HISS run on Ba2SrAg (R3m), (11-20) surface, 6.8 Å film finished: electron work function = 2.5 eV
DFT-r2SCAN run on SrZrPd2 (P4/mmm), (110) surface, 7.2 Å film finished: electron work function = 3.0 eV
DFT-PBEsol run on Pt5V4Ti (#123), (110) surface, 7.6 Å thick layer finished: electron work function = 4.7 eV
DFT-r2SCAN run on Zn9CaSr2 (#12), (100) surface, 4.5 Å thick layer finished: electron work function = 2.9 eV
DFT-PBEsol run on SnPd2Ti2 (#166), (0001) surface, 14.2 Å thick layer finished: electron work function = 3.9 eV
DFT-r2SCAN run on SnGa2AuSr (#44), (100) surface, 6.5 Å thick layer finished: electron work function = 3.9 eV
DFT-PBEsol run on Pt5Ge (#12), (110) surface, 4.5 Å thick layer finished: electron work function = 5.6 eV
DFT (LDA) run on MoNiB2 (P21/m), (010) surface, 12.1 Å film finished: electron work function = 5.3 eV
DFT-HSE06 run on AuMn2N (#166), (11-20) surface, 7.2 Å thick layer (remark: doubtful) finished: electron work function = 4.1 eV
AM05 run on Al2Cu3 (#166), (10-11) surface, 7.0 Å thick layer finished: electron work function = 4.1 eV
DFT-r2SCAN run on AgAuZr6 (#139), (100) surface, 6.7 Å thick layer finished: electron work function = 3.8 eV
DFT-HSE06 run on CrEuO3, (001)-oriented film, thickness ~8 Å, Se replacing the outermost O atoms finished: electron work function = 5.9 eV